Simulation summary

At the DFT-r2SCAN level, the (20-3) surface of Zr8Re (C2/m) (remark: perhaps lowered by a distortion) shows a surface energy per unit area of 1.64 J/m^2.